Simulation summary

CuAgGa2S2Se2 (space group P1) was studied in AM05, where its calculated lowest direct bandgap equals 0.442 eV.
BeZnSeTe (space group R3m) (+4.5% uniaxial strain along [1-100]) was studied in DFT-PBEsol, where its softest optical mode frequency at q = 0 (negative if unstable) equals 59.52 cm⁻¹.
Within r2SCAN+D3(BJ)-ATM, MgY2ZrN4 (space group I-42m) (on the lattice of MgIn2ZrN4) is found to have a calculated electronic band gap of 2.16 eV.
Within DFT-HSE06, LuScGe2 (space group Amm2) is found to have a calculated electronic band gap of 0.00 eV.